Computed values

## Pb4S3Se in P2/m, point defect Se_S⁰ (site 2 of 3), 32 atoms per supercell, pure elements as reference
MACE-MPA-0 (machine-learned potential) results
remark: doubtful: it includes the strain energy of another functional's geometry
defect formation energy: 0.00 eV

## Mg2Cd3Se2Te3 in Imm2
PBEsol results
cell volume per atom: 31.2 A^3/atom

## (11-20) CdGaSbSe surface in R3m, d_slab = 6.5 Å
PBEsol results
theoretical bandgap: 0.82 eV

## AgAu3La2Si4 in P-4m2, point defect Ag_Au⁰ (5-fold site), 30-atom host supercell
PBEsol results
density of states N(E) averaged over approximately E_F ± 0.4 eV: 0.329 states/eV per atom

## FeMn10Os in P1
r2SCAN+rVV10 results
density of states N(E) averaged over approximately E_F ± 0.4 eV: 1.240 states/eV per atom

## Cu2Ge2U in I4/mmm
HSE06 results
density of states N(E) averaged over approximately E_F ± 0.2 eV: 0.271 states/eV per atom
spin polarisation of the electronic states near the Fermi level: 44.60 %
maximum local spin moment: 2.493 μ_B
experiment: ordered moment 1.6 μB (ThCr2Si2 type, for U)

## Mg2ZnCdS3Se in Amm2
LDA results
remark: doubtful: it includes the strain energy of another functional's geometry
alloy formation enthalpy from the Amm2 parent compounds Mg2Cd2S3Se and Mg2Zn2S3Se: 20.20 meV per atom

## Ba2SrIn2As4 in P-1, Sb substituting for As (3-fold site), 1 in 16
HSE06 results
theoretical largest E_g near the Fermi energy: 0.780 eV
theoretical E_LUMO − E_HOMO: 0.780 eV

## (101) FeGa2Ir3 surface in P4/mmm, d_slab = 5.7 Å
r2SCAN results
remark: doubtful: it includes the strain energy of another functional's geometry
surface formation energy: 2.28 J/m²

## (11-20) LiO2Ta surface in P6_3/mmc, d_slab = 4.3 Å
TASK results
E_vac − E_CBM: 2.32 eV

## (110) Ge4LaNi2Y surface in Amm2, d_slab = 4.4 Å
MS-B86bl results
density of states N(E) averaged over approximately E_F ± 0.2 eV: 0.590 states/eV per atom

## CdHgTe5Zn3 in Cm
HSE12s results
theoretical bandgap: 1.53 eV

## V2MoAu in P4/mmm, (110) surface, 6.6 Å film
r2SCAN+D3(BJ)+SOC results
theoretical bandgap: 0.00 eV

## HgZn2S3 in Cmc21, (010) surface, 10.2 Å film
HSE12 results
valence band maximum below the vacuum level: 6.42 eV

## NbPtS2Se2 in Pm, two-dimensional crystal, 2-layer
PBEsol results
remark: doubtful
vacuum work function: 5.09 eV

## (010) double perovskite BiLuO6Sr2 surface, d_slab = 8.9 Å
optB88-vdW results
remark: doubtful: it includes the strain energy of another functional's geometry
surface formation energy: 1.41 J/m²

## (100) Ru2Si2Zr surface in I4/mmm, d_slab = 4.1 Å
HSE06 results
density of states N(E) averaged over approximately E_F ± 0.2 eV: 0.680 states/eV per atom

## Al3As2In2P3 in Imm2
PBEsol results
electron effective mass m*: 0.16 m_e

## BiCa2LaO6 in R-3
PBEsol results
ε(0): 16.4

## Sr3YZn4 in P4/mmm, neutral Zn vacancy (5-fold site), 32-atom cell
r2SCAN results
mean radial displacement of the defect's first coordination shell (positive outward): -0.016 Å
maximum atomic displacement in the host lattice: 0.096 Å

## Al2CdS3Se in P1, point defect Br_Se, 1 of 5 replaced
SevenNet-0 (machine-learned potential) results
energy of substitution: -0.25 eV

## Mg4ScRh5 in P4/mmm, (110) surface, 6.6 Å film
r2SCAN results
theoretical bandgap: 0.00 eV

## (110) FH2K2Rb surface in I4/mmm, d_slab = 5.6 Å
HSE06 results
E_vac − E_CBM: 0.59 eV

## HfCl2Br2 in P2/c, Se substituting for Br, 1 in 12
r2SCAN results
remark: doubtful: it includes the strain energy of another functional's geometry
energy of substitution: 2.38 eV